Computed values

Q: What does B3LYP give for Zn3BeSe4 [P-43m, cubic]?
A: The cell volume per atom is 22.4 Å³ per atom.

Task: estimate the r2SCAN+rVV10 result for BiAl2Sn3P2Se4S8I [P1, triclinic].
Answer: cell volume per atom 28.6 Å³ per atom